- CuPt-ordered Ga2AsP (11-26): DFT (r2SCAN) surface energy σ 0.96 J m⁻²
- hexagonal AlCr3C2 (20-21) (space group P63/mmc, hexagonal): DFT (r2SCAN) surface energy σ 1.79 J m⁻²
- rhombohedral Ga2Zn2O5 (11-20) (space group R3m, rhombohedral): DFT (r2SCAN) surface energy σ 1.07 J m⁻²
- triclinic AlSc7La8O24 (1-10) (space group P-1, triclinic): DFT (r2SCAN) surface energy σ 1.27 J m⁻²